Q: What does HSE06 give for CaPu2B10O19 (C2)?
A: The calculated band gap is 3.63 eV.

Task: estimate the r²SCAN+rVV10 result for monoclinic MgF2·2H2O (#12).
Answer: formation energy -1.99 eV per atom

Q: What does r²SCAN give for monoclinic Pd8Ge2P (#12)?
A: The interband ε2 (3 eV) is 12 and the interband ε2 (5 eV) is 7.0.

Task: estimate the r²SCAN result for cubic Ba4NaSb3O12 (#229).
Answer: electrons per atom (filled shells, Ba 5p) 5.9, band centre from the valence band top (filled shells, Ba 5p) -10.31 eV, electrons per atom (filled shells, Sb 5s) 0.7, band centre from the valence band top (filled shells, Sb 5s) -7.65 eV, electrons per atom (filled shells, Sb 5p) 1.1 and band centre from the valence band top (filled shells, Sb 5p) -4.36 eV

Q: What does r²SCAN give for CaNiCu (Imma)?
A: The states at the Fermi level is 0.33 per eV per atom.

Task: estimate the r²SCAN result for monoclinic AuSb (#8).
Answer: colour CIELAB (L*) 93, colour CIELAB (a*) 0.00, colour CIELAB (b*) 0.00 and colour CIELAB (C*) 1

Task: estimate the r²SCAN+SOC result for cubic RuCoY2 (#225).
Answer: orbital moments (spins along [1 1 −1], Co) 0.053 μB and orbital moments (spins along [1 −1 0], Co) 0.053 μB

Q: What does r²SCAN give for tetragonal InRhTi2 (#123)?
A: The field gradient Vzz (Ti) is 0.60 ×10²¹ V/m², the field gradient's asymmetry (Ti) is 0.00, the quadrupole coupling size (Ti) is 3.60 MHz, the highest NQR line (Ti) is 0.771 MHz, the field gradient Vzz (Rh) is 1.95 ×10²¹ V/m² and the field gradient's asymmetry (Rh) is 0.00.

Q: What does r²SCAN give for BaTi4S8 (R-3m)?
A: The bulk modulus is 42 GPa.

Task: estimate the r²SCAN+rVV10 result for Fr4CmO4 (C2/m).
Answer: distance to the next valence band of its spin 0.27 eV

Task: estimate the r²SCAN+rVV10 result for orthorhombic YSe2S (#63).
Answer: mean Bader basin volume (Y) 14.0 Å³, mean Bader basin volume (Se) 24.1 Å³ and mean Bader basin volume (S) 25.2 Å³

Task: estimate the r²SCAN+U shifted to the HSE06 gap result for triclinic Co3PbCs2F12 (#2).
Answer: calculated onset above band gap 0.04 eV, onset of direct absorption at 10 per μm 4.56 eV, direct absorption at 589 nm 0.52 per μm and efficiency of an ideal solar cell 0.5 μm thick by direct absorption 19.7 %

Q: What does r²SCAN+rVV10 give for Sr2Eu2SbAsO (I4mm)?
A: The states at the Fermi level per eV per atom of its element (Sr 4d) is 0.030, the states at the Fermi level per eV per atom of its element (Eu 5d) is 0.035, the states at the Fermi level per eV per atom of its element (Eu 4f) is 0.17, the states at the Fermi level per eV per atom of its element (Sb 5s) is 0.001, the states at the Fermi level per eV per atom of its element (Sb 5p) is 0.004 and the states at the Fermi level per eV per atom of its element (As 4s) is 0.00.

Q: What does r²SCAN give for BiAuOSe (P21)?
A: The electron density of states mass is 0.86 m_e, the effective density of conduction states at 300 K is 2e+19 per cm³, the distance to the next conduction band is 0.16 eV, the hole mass is 1.4 m_e, the hole density of states mass is 2.9 m_e and the effective density of valence states at 300 K is 1.3e+20 per cm³.

Task: estimate the r²SCAN result for trigonal YCeO2S (#156).
Answer: electron effective mass 2.70 electron masses

Task: estimate the r²SCAN result for orthorhombic Pt3Co (#65).
Answer: elastic constant (C11) 380 GPa, elastic constant (C12) 199 GPa, elastic constant (C13) 145 GPa, elastic constant (C22) 343 GPa, elastic constant (C23) 203 GPa and elastic constant (C33) 389 GPa

Q: What does r²SCAN+U give for KMnPuBr6 (P-31c)?
A: The calculated band gap is 1.98 eV.

Q: What does r²SCAN+rVV10 give for trigonal MgPbNaCl6 (#163)?
A: The energy above hull is 65 meV/atom, the cohesive energy is 3.21 eV/atom, the density is 3.38 g/cm³ and the formation energy with spin-orbit coupling is -1.636 eV/atom.

Q: What does r²SCAN give for La3Ni3Si2 (Pnma)?
A: The mean Bader basin volume (La) is 23.4 Å³, the mean Bader basin volume (Ni) is 18.2 Å³ and the mean Bader basin volume (Si) is 18.7 Å³.

Task: estimate the r²SCAN+rVV10 shifted to the HSE06 gap result for tetragonal ReTl2OCl5 (#107).
Answer: refractive index at long wavelengths 2.07, electronic permittivity 4.30, refractive index at 589 nm 2.15, birefringence at long wavelengths 0.080, birefringence at 589 nm 0.092 and onset of direct absorption at 1 per μm 2.49 eV

Task: estimate the r²SCAN result for tetragonal Pd12Zr3Sc (#123).
Answer: nearest neighbours (Zr–Pd) 2.78 Å, nearest neighbours (Pd–Pd) 2.82 Å and nearest neighbours (Sc–Pd) 2.82 Å

Task: estimate the r²SCAN result for orthorhombic Zn3Rh2Sr3 (#62).
Answer: states at the Fermi level 0.51 per eV per atom

Q: What does HSE06 give for trigonal ordered Cs0.5Rb0.5BH4 (#164)?
A: The calculated least direct gap is 7.51 eV and the calculated band gap with spin-orbit coupling is 7.47 eV.

Q: What does r²SCAN give for cubic AgCuZrMg (#216)?
A: The mean Bader basin volume (Mg) is 5.9 Å³, the mean Bader basin volume (Zr) is 15.8 Å³, the mean Bader basin volume (Cu) is 22.1 Å³ and the mean Bader basin volume (Ag) is 26.4 Å³.

Q: What does r²SCAN+rVV10 give for monoclinic Sn2Pb3SrSe6 (#12)?
A: The mean Bader charge (Sr) is 1.48 e, the mean Bader charge (Pb) is 0.94 e, the mean Bader charge (Sn) is 0.95 e and the mean Bader charge (Se) is -1.03 e.

Q: What does r²SCAN give for tetragonal ordered SrZr0.5Ti0.5O3 (#87)?
A: The density is 5.28 g/cm³.

Q: What does r²SCAN give for hexagonal Zn2Ag3Y (#194)?
A: The interband ε2 (3 eV) is 4.9 and the interband ε2 (5 eV) is 5.7.

Task: estimate the r²SCAN result for tetragonal ordered TiMnFeGe0.5Si0.5 (#115).
Answer: reflectance (450 nm) 47 %, reflectance (550 nm) 52 %, reflectance (633 nm) 54 % and reflectance (650 nm) 55 %

Task: estimate the r²SCAN+rVV10 result for rhombohedral RbBrCl2 (#166).
Answer: formation energy -1.28 eV per atom
In experiments on RbBrCl2 (phase not stated), the formation enthalpy is -116.2 kcal/mol (298 K).

Q: What does r²SCAN+rVV10 give for FrAs4O6At (P6/mmm)?
A: The formation energy is -1.38 eV per atom.

Q: What does r²SCAN give for monoclinic HfCu2Li2S4 (#12)?
A: The electron mass (along b) is 0.25 m_e, the electron mass (along c) is 0.52 m_e and the electron mass (normal to the bc plane) is 5.4 m_e.

Q: What does r²SCAN give for tetragonal In4RuY5 (#123)?
A: The states at the Fermi level per eV per atom of its element (Y 4d) is 0.48, the states at the Fermi level per eV per atom of its element (Ru 4d) is 0.56, the states at the Fermi level per eV per atom of its element (In 5s) is 0.040 and the states at the Fermi level per eV per atom of its element (In 5p) is 0.28.